Simulation summary

When Mg on C's site next to interstitial H in C (Fd-3m) (charge +1, spin 1, about C3v symmetry, nucleus: C with 4 C at 1.50 to 1.60 Å and 1 Mg at 1.99 Å, 1.53 Å from the atom with the most spin, mean of 3 alike) is calculated with HSE06 hybrid DFT, the ¹³C isotropic hyperfine parameter a_iso is -6.41 MHz, the anisotropic ¹³C HFC A_aniso (A∥ = A_iso + 2A_aniso) is 1.08 MHz, the site spin magnetisation (Voronoi-cell integration) is 0.004 electrons, the net s-electron spin within the atom's projector augmented-wave sphere is -0.002 electrons and the PAW-sphere p spin population of the atom is -0.002 electrons. When a Rh interstitial defect in 4H-CSi (P6_3mc) (4H polytype, charge 0, spin 1/2, about C1 symmetry, nucleus: C with 3 Si at 1.77 to 1.97 Å and 1 Rh at 1.96 Å, with the most spin) is calculated with PBEsol on HSE06 geometries, the ¹³C isotropic hyperfine parameter a_iso is 45.1 MHz, the anisotropic ¹³C HFC A_aniso (A∥ = A_iso + 2A_aniso) is 32.0 MHz and the site spin magnetisation (Voronoi-cell integration) is 0.347 electrons.